Calculated properties

## amorphous indium gallium zinc oxide with an atomic ratio of In:Ga:Zn = 1:3:6, pristine, quenched model 5
r²SCAN ΔSCF results
remark: such values missed their lab check; a learned potential made the glass
change in the mean O 1s − In 3d binding energy difference relative to crystalline In2O3: 0.25 eV
shift of the average ΔBE (O 1s − Ga 2p) from its value in crystalline β-Ga2O3: -0.28 eV
change in the mean O 1s − Zn 2p binding energy difference relative to crystalline ZnO: -0.30 eV

## amorphous indium gallium zinc oxide with an atomic ratio of In:Ga:Zn = 1:4:1, pristine, quenched model 4
r²SCAN ΔSCF results
remark: such values missed their lab check; a learned potential made the glass
change in the mean O 1s − In 3d binding energy difference relative to crystalline In2O3: 0.23 eV
shift of the average ΔBE (O 1s − Ga 2p) from its value in crystalline β-Ga2O3: -0.22 eV
change in the mean O 1s − Zn 2p binding energy difference relative to crystalline ZnO: -0.28 eV